## cubic Tm4Ir7Ge6 (space group Im-3m)
r2SCAN results
states at the Fermi level: 0.29 per eV per atom

## tetragonal NiPtZn2 (space group I4/mmm)
r2SCAN results
states at the Fermi level: 0.28 per eV per atom